{"compound": "reaction Ir(EtCp)(chd)* → Ir(chd)* + (EtCp)* on Ir(111) precovered with 5.0 O per nm²", "system": "1.61 nm² cell, chd: 1,3-cyclohexadiene", "method": "harmonic transition-state theory on RPBE//rev-vdW-DF2", "remark": "any barrier to entering the layer is left out; DFT didn't follow the whole path; may be too fast, as any rise to the separated fragments isn't counted", "log10(s_r) at 300 °C, with s_r the reactive sticking coefficient without blocking by the layer": -23.8}
{"compound": "the reaction HI* → H* + I* on Ru(0001) precovered with 1.3 cod per nm²", "system": "1.59 nm² cell, cod: 1,5-cyclooctadiene", "method": "harmonic transition-state theory on RPBE//rev-vdW-DF2", "remark": "any barrier to entering the layer is left out; the saddle is mainly another motion than the bond's breaking", "log10(s_r) at 300 °C, with s_r the reactive sticking coefficient without blocking by the layer": -2.5}
{"compound": "reaction Rh(C2H4)2(acac)* → Rh(C2H4)2* + acac* on Rh(111) precovered with 10.2 Si per nm²", "system": "1.57 nm² cell, acac: acetylacetonate", "method": "harmonic transition-state theory on rev-vdW-DF2", "remark": "this method missed its lab check on clean surfaces' barriers; the saddle has no imaginary mode on a rigid slab; the surface itself rearranges; may be too fast, as any rise to the separated fragments isn't counted", "log10 of the reactive sticking probability at 300 °C": 0.0}
{"compound": "the reaction HCl* → Cl* + H* on Mo(321) precovered with 7.2 Cl per nm²", "system": "1.11 nm² cell", "method": "harmonic transition-state theory on optB88-vdW//rev-vdW-DF2", "remark": "the same calculation in rev-vdW-DF2 missed its lab check on clean surfaces' barriers; the saddle has no imaginary mode on a rigid slab; any barrier to entering the layer is left out; the saddle is mainly another motion than the bond's breaking", "log10(s_r) at 300 °C, with s_r the reactive sticking coefficient without blocking by the layer": -0.2}